- Sr2SiO4 [Fddd]: GGA-PBEsol electron effective mass m* 0.42 m0
- orthorhombic As1 B2 P1 [Pmc2_1, No. 26]: GGA-PBEsol (remark: doubtful) ⟨ε∞⟩ 9.573, mean long-wavelength refractive index 3.094
- Ga5P3Sb2 [R3m], +1.6% uniaxial strain along [11-20]: N12 (remark: without LO-TO splitting) top zone-centre optical mode 361 1/cm
- tetragonal Au1 In2 [P4/nmm, No. 129]: r2SCAN+SOC (remark: doubtful: it includes the strain energy of another functional's geometry) E_form -0.1 eV per atom; vs expt.: Au1 In2 (Fm-3m): formation enthalpy = -18 kcal/mol, or -0.26 eV/atom (298.15 K)
- tetragonal Al2 Ga1 N5 Sc2 [I-4m2, No. 119]: GGA-PBEsol lowest q = 0 optical phonon frequency ν_opt (minus sign if imaginary) 95.96 1/cm, ⟨ε∞⟩ 5.995, mean long-wavelength refractive index 2.449, optical birefringence (extraordinary minus ordinary) 0.034
- rhombohedral S2 Se2 Ti1 W1 [R3m, No. 160]: rVV10 E_form -0.9 eV per atom
- orthorhombic At6 Lu1 Y1 [Amm2, No. 38]: r2SCAN+D3(BJ) density 7.467 g/cc, average distance from each atom to its closest neighbor 3.125 Å, lattice constant a 11.67 Å, length of lattice vector b 4.065 Å, unit cell dimension c 14.28 Å, mean bond length at the Lu site for 6-fold coordination 3.109 Å
- lithium niobite (LiNbO2), -3% [11-20] uniaxial strain: r²SCAN (remark: without LO-TO splitting) top zone-centre optical mode 730 1/cm
- TiAl3-type Pd3In [I4/mmm], at 2.5 GPa: GGA-PBEsol (remark: without LO-TO splitting) top zone-centre optical mode 214 1/cm
- rhombohedral barium hexafluorostannate (BaSnF6) [R-3m, No. 166], in the BaIrF6 lattice: GGA-PBEsol computed VBM–CBM gap 5.1 eV
- tetragonal Ir3 La1 Ti2 [P4/mmm, No. 123]: LDA (VWN) D(E) averaged from about 0.4 eV below to about 0.4 eV above EF 0.625 states/eV per atom
- monoclinic Mg3 S3 Se2 Zn2 [Cm, No. 8]: GGA-PBEsol average volume per atom 22 Å³/atom
- CaMgZnAl [F-43m], at 4.5 GPa: LDA lowest q = 0 optical phonon frequency ν_opt (minus sign if imaginary) 134.1 1/cm
- orthorhombic Fe3 Ge3 Hf1 Ru3 Ti2 [Imm2, No. 44]: SevenNet-0 (machine-learned potential) Hill shear modulus 22.94 GPa, VRH Young's modulus 66.00 GPa, Γ-point frequency of the computational cell's topmost phonon branch 234.4 1/cm, alloy formation enthalpy from the F-43m parent compounds TiRuFeGe and HfRuFeGe -5.827 meV atom⁻¹, ν (Hill average) 0.439, polycrystalline longitudinal sound velocity 4.643 km/s
- rhombohedral Mg1 P1 Se3 [R-3, No. 148]: mBEEF (remark: doubtful: it includes the strain energy of another functional's geometry) E_form -0.7 eV per atom
- monoclinic Br1 Cl1 S2 Sn3 [Cm, No. 8]: LDA (remark: doubtful: it relaxed to a cell whose proportions differ from the given one's by over 8%) average volume per atom 27 Å³/atom
- monoclinic Ir1 P1 Sb1 [P2_1/c, No. 14], biaxially strained by -3% in the (001) plane: r²SCAN computed VBM–CBM gap 0.9 eV
- trigonal As2 Ba1 Ca1 Li2 [P-3m1, No. 164]: vdW-DF3-opt2 (remark: without LO-TO splitting) top zone-centre optical mode 392 1/cm
- orthorhombic As2 K3 Na6 P1 [Immm, No. 71], biaxially strained by -3% in the (010) plane: HSE average volume per atom 24 Å³/atom
- stannite copper cadmium germanium sulfide: TASK electron effective mass m* 0.21 m0
- rhombohedral Al4 In1 Sb5 [R3m, No. 160]: GGA-PBEsol (remark: doubtful) ⟨ε∞⟩ 12.81, lattice thermal conductivity (κxx + κyy + κzz)/3 at 300 K 15.02 W/m-K, κ_lat ⊥ c at 300 K 17.67 W/m-K, c-axis component of the lattice thermal conductivity tensor at 300 K 9.705 W/m-K, lattice thermal conductivity (κxx + κyy + κzz)/3 at 300 K with one isotope per element 15.20 W/m-K, mean long-wavelength refractive index 3.580
- orthorhombic Ba2 Mg1 Se3 [Immm, No. 71]: HSE density 4.780 g/cc, average distance from each atom to its closest neighbor 2.990 Å, lattice constant a 4.337 Å, length of lattice vector b 6.461 Å, unit cell dimension c 13.29 Å, avg. NN distance at the Ba site (6 neighbors) 3.241 Å
- trigonal Se6 Ta1 Ti1 Zr1 [P3m1, No. 156], biaxially strained by +0.75% in the (0001) plane: r2SCAN-L D(E) averaged from about 0.2 eV below to about 0.2 eV above EF 0.396 states/eV per atom
- GaInNAs [Pmn21], -3% biaxial strain in the (001) plane, other dimensions held: r²SCAN average distance from each atom to its closest neighbor 2.089 Å, d_min(Ga–first shell) 1.914 Å, distance from Ga to its farthest first-shell neighbor 1.914 Å